According to B3LYP-D4/C-PCM with 12 explicit outer waters, aqueous [Fe(C6H4N3)(H2O)5]⁺ (octahedral, quintet, ligand bound by 1 ring N; ligand, in any protonation state: benzotriazole) has an average Fe–N(ring) bond length of 2.181 angstrom, a Fe–water bond distance (avg.) of 2.175 angstrom, a number of hydrogen bonds donated to outer-sphere water molecules of 9 and a H-bond count with outer waters (solute as acceptor) of 6.
According to B3LYP-D4/C-PCM with 12 explicit outer waters, aqueous [Fe(C3H3NS)(H2O)5]³⁺ (octahedral, sextet, ligand bound by 1 ring N; ligand, in any protonation state: thiazole) has an average Fe–N(ring) bond length of 2.127 angstrom, a Fe–water bond distance (avg.) of 2.044 angstrom, a number of hydrogen bonds donated to outer-sphere water molecules of 10 and a H-bond count with outer waters (solute as acceptor) of 2.